DFT results

Within ωB97M-V//ωB97X-D3(BJ), the gas-phase dissociation BCpCl2⁺ → BCl2 + Cp⁺ (remark: not checked against measurements) is found to have a dissociation energy D_0 of 3.66 eV. Within HSE06 on r²SCAN geometries, an In atom (bonded to 6 O at 2.09 to 2.51 Å) in amorphous InGaZnO₄ (a-InGaZnO₄) (defect-free, quenched sample 8) (remark: such values missed their lab check, which had only other elements; a learned potential made the glass) is found to have a ¹¹⁵In NQCC (C_Q) of -284 MHz. The vacancy-boron pair (Va_{C}–B_{C}) in 4H-SiC in #186 (4H polytype, charge 0, spin 1/2, on the quasi-cubic site of C and the quasi-cubic site of C, about C1 symmetry, nucleus: Si with 3 C at 1.87 to 1.92 Å, 3.21 Å from the atom with the most spin) was studied in DD-PBE0 on HSE06 geometries, where its N↑ − N↓ in the atom's Voronoi cell equals 0.171 electrons. Within harmonic transition-state theory on RPBE//rev-vdW-DF2, the dissociation of adsorbed CH₃C(CH)CH₃ into adsorbed CH₃C(C)CH₃ and H on Ru(10-15) is found to have a log10(kf/s⁻¹) at 200 °C of 10.5, a log10(kf/s⁻¹) at 300 °C of 10.9, a log10(kf/s⁻¹) at 400 °C of 11.3 and a log10 of the backward rate constant in site⁻¹ s⁻¹ at 300 °C and unit coverages of 8.9. A freestanding 0.57-nm-thick (110)-oriented thin film of tetragonal Al₂Cu in #140 (5 atomic layers, both faces Al-terminated and cut 1.35 Å above the next Al layer, with 4.9 H atoms/nm² adsorbed in an ordered layer on the top face, 300 K, current along [001]) was studied in RPBE on rescaled r²SCAN geometries (remark: not checked against measurements), where its width-normalised Sharvin conductance GSh/W equals 5.47 G₀/nm, its ballistic conductance per unit area equals 0.736 ×10¹⁵ S/m², its ballistic conductance per unit area normalised by its bulk value equals 0.652, its σ/σ_bulk in the constant relaxation time approximation with τ = τ_bulk equals 0.366 and its ballistic conductance ratio G/G_clean (same crystallographic direction) equals 0.824. gaseous MoH5 (name: molybdenum pentahydride) was studied in r²SCAN-D4//ωB97X-D3(BJ) (remark: not checked against measurements), where its VIE equals 9.07 eV, its IE_ad (rearranged cation structure) equals 7.69 eV, its EA_vert equals 0.86 eV, its AEA equals 1.48 eV and its vertical detachment energy of the anion equals 2.51 eV. Within r²SCAN + transition-state theory, oxygen vacancy in amorphous In–Zn–O (In:Zn = 1:3) (153-atom sample no. 6) (remark: a learned potential made the glass; not checked against measurements; corrected for the glass's own relaxation) is found to have a log₁₀(D / cm² s⁻¹) in charge state +2 at 100 °C of -19.3, a log₁₀(D / cm² s⁻¹) in charge state +2 at 200 °C of -15.2, a log₁₀(D / cm² s⁻¹) in charge state +2 at 300 °C of -12.6 and a log₁₀(D / cm² s⁻¹) in charge state +2 at 400 °C of -10.8. AlB2-type LuB₂ (r2SCAN structure) was studied in r²SCAN + spin-orbit coupling + Boltzmann transport with a constant relaxation time (remark: the same calculation in r2SCAN missed its lab check on Hall coefficients for a constant mean free path), where its ordinary RH at 295 K (H ∥ a, low-field limit, negative if electron-like) equals 0.821 ×10⁻¹⁰ m³/C, its initial slope dρ_H/dB of the ordinary Hall resistivity at 295 K for B ∥ c (negative if electron-like) equals 0.009 ×10⁻¹⁰ m³/C and its ordinary Hall effect (OHE) coefficient averaged over orientations at 295 K (weak field, negative for electrons) equals 0.551 ×10⁻¹⁰ m³/C. Within LAK ΔSCF on r²SCAN geometries, an O atom (neighbours Ga at 1.83 Å (which has 4 O), Ga at 1.84 Å (4 O), In at 2.32 Å (5 O); 2.65 Å from the defect) at interstitial H (charge -1; as H on metal; nearest metals Zn at 1.7 Å, In at 1.9 Å, Zn at 3.2 Å, Ga at 3.3 Å and Ga at 3.3 Å) in amorphous In-Ga-Zn-O (In:Ga:Zn = 1:1:2) (remark: not checked against measurements; a learned potential made the glass; usually not the lowest form at this charge; without the cell's charged background, about 0.2 eV higher per unit of positive charge) is found to have a ΔEB(O 1s) with respect to the pristine-film O average of 0.19 eV. A Si atom (bonded to C and 3 Cl) of gaseous trichloro(propyl)silane (Si(nPr)Cl3) (isolated molecule) was studied in r²SCAN on r²SCAN+rVV10 geometries, where its ground-state partial charge on Si from Bader analysis equals 2.85 e and its q_Bader(Si) with the core hole (hole charge included) equals 2.11 e. Within r2SCAN, a Zn atom (bonded to 4 O; 2.90 Å from the defect) at an O vacancy (charge +2; the missing O was bonded to 4 Zn; nearest metals Zn at 1.7 Å, Zn at 2.1 Å, Zn at 2.9 Å, Zn at 2.9 Å and Zn at 3.0 Å) in amorphous In-Zn oxide (In:Zn = 1:5) (remark: not checked against measurements; a learned potential made the glass; without the cell's charged background, about 0.2 eV higher per unit of positive charge; with the core hole its sign may differ) is found to have a ΔEB(Zn 1s, initial state) with respect to the pristine-film Zn average of -0.24 eV and a ΔEB(Zn 1s, initial state) with respect to the same site in the defect-free cell of -0.23 eV. Within rev-vdW-DF2//r²SCAN+rVV10, the reaction PhPO3H2 → C6H6O3P* + H* (by O-H scission, with the H going to the surface's N; PhPO3H2 = phenylphosphonic acid) on clean TiN (100) facet (1.16 nm² cell) (remark: not checked against measurements) is found to have an energy change of reaction from isolated reactants to adsorbed products of -2.61 eV. the reactant complex of the gas-phase insertion Pt(CH3)2(cod) + SiCl2 → Pt(SiCl2CH3)(CH3)(cod) (singlet; cod: 1,5-cyclooctadiene) was studied in r²SCAN-D4//ωB97X-D3(BJ) (remark: not checked against measurements), where its H_rel (298 K, separated reactants as zero) equals -67.1 kJ/mol. An O atom (bonded to 1 In and 2 Ga; to 1 In and 3 Ga without the defect; 3.92 Å from the defect) at an O vacancy holding one H (charge -1; as H on metal; the missing O was bonded to 2 In and 1 Ga; nearest metals In at 1.4 Å, In at 1.9 Å, Ga at 2.2 Å, In at 3.4 Å and In at 3.4 Å) in amorphous ternary oxide containing indium and gallium in a mole ratio of 2 to 1 was studied in HSE06 on r²SCAN geometries (remark: such values missed their lab check; a learned potential made the glass; metals trap two of the electrons, and in HSE06 such forms are almost never as stable as charge +1; the sign means little, as η is near 1), where its C_Q (e²qQ/h) of ¹⁷O equals -3.30 MHz. Vacancy-mediated aluminum diffusion in cubic W in #223 (on W's site, paired with a vacancy of W) was studied in optB86b-vdW on r²SCAN geometries (remark: not checked against measurements), where its migration barrier Em (∥ [010]) equals 2.65 eV, its upper bound on the migration barrier for three-dimensional diffusion equals 2.65 eV, its E_saddle,max (solute hops) − E_min (solute–vacancy pair) equals 2.21 eV and its Eb(solute–vacancy), with Eb > 0 for attraction equals 0.08 eV. the gas-phase dissociative electron attachment e⁻ + InF2Br → InFBr⁻ + F was studied in ωB97M-V//ωB97X-D3(BJ) (remark: not checked against measurements), where its thermochemical reaction threshold ΔE(0 K) equals 1.18 eV. Within DD-RSH-CAM, P on As's site in zinc-blende AlAs in F-43m is found to have a stable dopant charge state q (the only one) of 0.00 e. tetragonal (P42/nmc) Hf0.5Zr0.5O2 with Mg on 3.12% of the cation sites and compensating vacancies on 1.56% of the O sites (clamped to the polar phase's (001) plane at -2% biaxial strain, in its own lowest orientation, one quasi-random Zr16Hf15MgO63 cell) was studied in r²SCAN+rVV10 (remark: this method missed its lab check), where its energy above the polar Pca2_1 film equals 29.7 meV per formula unit. tetragonal InAu₂Y₂ in #127 (r2SCAN structure) was studied in HSE06, where its ballistic conductance per unit area across the (001) plane equals 0.627 ×10¹⁵ S/m², its ballistic conductance per unit area across the (100) plane equals 0.293 ×10¹⁵ S/m², its ballistic conductance per unit area across the (110) plane equals 0.283 ×10¹⁵ S/m², its ballistic conductance per unit area across the (101) plane equals 0.600 ×10¹⁵ S/m² and its ballistic conductance per unit area across the (111) plane equals 0.576 ×10¹⁵ S/m². P on Al's site in α-Al2O3 in R-3c (charge -4, atom: P with 2 O at 1.81 to 2.05 Å and 2 Al at 2.23 to 2.27 Å, part of the defect) was studied in r2SCAN, where its ground-state q_Bader(P) equals -0.67 e. Within r²SCAN+rVV10, the reaction Si2H6(g) + Cl* → SiH3* + SiH3Cl(g) (exchange with a surface group; the two bonds swap partners) at a surface Ge atom next to Si on Cl/Si(001)-(2×1) (2.36 nm² cell) (remark: not checked against measurements; includes a rearrangement after desorption) is found to have a product desorption energy of -0.12 eV. Within scalar-relativistic Hartree-Fock, a neutral Rh atom interacting with a second neutral Rh atom in vacuum (lowest electronic state found, relative to the separate atoms) (remark: not checked against measurements) is found to have an interatomic potential at 0.8 Å of 554.7 eV, an interatomic potential at 0.9 Å of 324.8 eV, an interatomic potential at 1 Å of 195.2 eV, an interatomic potential at 1.1 Å of 119.9 eV, an interatomic potential at 1.2 Å of 75.19 eV and an interatomic potential at 1.3 Å of 48.35 eV. CH₃N(C)CH(ads) → CH₃NC(ads) + CH(ads) on Rh(111) was studied in r²SCAN+rVV10//rev-vdW-DF2 (remark: the same calculation in rev-vdW-DF2 missed its lab check; the slab's lower magnetic state isn't used), where its activation energy (Ea) relative to the adsorbed reactant state equals 0.51 eV. one strontium atom on an unsupported, defect-free monolayer of InSe (where it lands, in a periodic sheet of 64 atoms) was studied in r²SCAN+rVV10 (remark: the spin state depends on the k-mesh), where its highest occupied level relative to vacuum on the atom side equals -3.33 eV and its energy of the lowest unoccupied state referenced to the atom-side vacuum level equals -2.81 eV.